First-principles data

1. cubic ZnS (zinc sulfide) (F$\bar{4}$3m), N_S at the perfect screw dislocation, Burgers vector 1/2⟨110⟩, line along ⟨110⟩, core structure: shuffle set, in the middle of a six-membered ring, one defect per 15.2 Å of line: r2SCAN meta-GGA shortest interatomic distance to N at the core in charge state -1 1.91 angstrom, Löwdin charge on N at the dislocation core in charge state -1 -1.66 e, distance from the dislocation core center to the most stable site, q = -1 2.8 angstrom, excess Voronoi volume, in the undecorated dislocation core, of the lowest-energy site for defect charge -1 1.0 %
2. cubic Ge (germanium) (Fd$\bar{3}$m), interstitial N at the perfect screw dislocation, Burgers vector 1/2⟨110⟩, line along ⟨110⟩, core structure: glide set, reconstructed with a double period, one defect per 16.1 Å of line: r2SCAN meta-GGA shortest interatomic distance to N at the core in charge state -1 1.87 angstrom, Löwdin charge on N at the dislocation core in charge state -1 -0.79 e, distance from the dislocation core center to the most stable site, q = -1 2.5 angstrom, excess Voronoi volume, in the undecorated dislocation core, of the lowest-energy site for defect charge -1 2.6 %
3. hexagonal SiC (silicon carbide) (P6$_{3}$mc), interstitial N atom at an edge-type threading dislocation (a-type), 4H polytype, Burgers vector 1/3⟨11-20⟩, line along [0001], glide plane (1-100), lowest core structure found, one defect per 10.1 Å of line: r2SCAN meta-GGA shortest interatomic distance to N at the core in charge state 0 1.71 angstrom, Löwdin charge on N at the dislocation core in charge state 0 -0.99 e, Hirshfeld moment on the N atom at the dislocation core (q = 0) 0.01 μ_B, distance from the dislocation core center to the most stable site, q = 0 2.2 angstrom, excess Voronoi volume, in the undecorated dislocation core, of the lowest-energy site for defect charge 0 1.0 %